SnPbSeTe in P2/m, 1 + 1 superlattice by GGA-PBEsol -> ρ 7.435 g/cm3, average nearest-neighbor distance ⟨d_NN⟩ 3.062 angstrom, a 7.586 angstrom, lattice parameter b 4.382 angstrom, lattice parameter c 7.590 angstrom, angle β between the conventional lattice vectors a and c 109.5 deg
SnMgSiGeN4 in Pm, 2 + 2 superlattice by r²SCAN -> mean atomic volume 12.7 Å3/atom
magnesium cadmium phosphide Mg2CdP2 in P-4m2 by MACE-MPA-0 (machine-learned potential) -> enthalpy of formation -0.36 eV per atom
HfZrTi2Si2Ge2 in Pm, 1 + 1 superlattice by PET-OMAD-S (machine-learned potential) -> mean atomic volume 16.3 Å3/atom